Calculated properties

crystal	space group	system	functional	remark	E_surf [J/m²]
HfTiZnN	P6_3mc	(10-11) face	r²SCAN	-	1.82
NiCuZn2	P4/mmm	(103) face, non-spin-polarized	r²SCAN	perhaps lowered by a distortion	1.46
WRu3	P6_3/mmc	(10-13) face	r²SCAN	-	2.94
LaNi3Cu2	P6/mmm	(21-30) face, non-spin-polarized	GGA-PBEsol	-	1.85
ZrRh3B	Pm-3m	(110) face	r²SCAN+rVV10	-	2.64
Sc3CuAl3Si2	P-62m	(21-30) face	r²SCAN	-	1.45
La2Rh3Al5	Ibam	(010) face	r²SCAN	-	1.28
orthorhombic Ni3(AsO4)2	-	(120) face	r²SCAN+U+rVV10	-	1.49
chalcopyrite AgInS2	I-42d	(102) surface	r²SCAN	-	0.49
Rb2LiFeF6	Fm-3m	(331) surface	r²SCAN+U	perhaps lowered by a distortion	0.45
TiVI6	P-31m	(10-10) face	r²SCAN	-	0.03
Ti2Zn2Al	P4/m	(130) face	r²SCAN	-	1.72
La2Ru3Ga9	Cmcm	(310) face	r²SCAN	-	1.25
MgHg4O5	I-4m2	(112) face	r²SCAN+rVV10	-	0.66
Fe3Al2Ge	P6_3/mmc	(10-11) face	r²SCAN+rVV10	-	1.85
SnGeO4	P21/c	(011) surface	r²SCAN	-	1.13
Sc3SiTe2	P-3m1	(01-13) face	r²SCAN+rVV10	-	0.85
Mg2SnSiP4	I-4	(102) surface	r²SCAN+rVV10	-	0.98
Li3SbS4	Pmn2_1	(120) face	r²SCAN	-	0.26
Mn8Si	Fmm2	(011) face	r²SCAN	-	1.80
MnFe3Si4	R3	(10-11) face	r²SCAN	-	1.95
FeAl	P4/mmm	(102) surface	r²SCAN	-	2.11
PrY17Ir6O36	P1	(001) face	r²SCAN	may be polar	1.30
Sc6Pt5Ag	Immm	(112) face	r²SCAN	-	1.37